DFT results

Q: What does PBEsol give for Mn4NiC2As [P-6m2] (+1.6% biaxial strain in the (11-20) plane)?
A: The D(E) averaged from about 0.2 eV below to about 0.2 eV above EF is 0.738 states/eV per atom, the degree of spin polarisation around EF is -13.58 %, the largest single-site spin moment (m_max) is 2.084 μ_B, the E_strain is 5.448 meV/atom and the mean in-plane stress σ∥ (positive = tensile) is 5.161 GPa.

Q: What does PET-OMat-S (machine-learned potential) give for Pb3SnS4 [C2/c] (-0.5% uniaxial strain along [001])?
A: The mean atomic volume is 26.5 Å^3/atom.